DFT results

We ran r²SCAN+rVV10 on the reaction C5HF6O2* + H2O → Hhfac + OH* at a full inhibitor layer of hexafluoroacetylacetone (enol) (bound by Hhfac → C5HO2F6* + ½ H2; 2.0 per nm²) on clean W(110) surface (in-plane cell area 1.48 nm²) and found that its F-W distance at the transition state (a bond that the reaction breaks) is 2.59 Å, its lower bound on the transition state's imaginary frequency is 648 cm-1 and its zero-point correction to the transition-state energy (relative to the separated reactants) is 0.00 eV.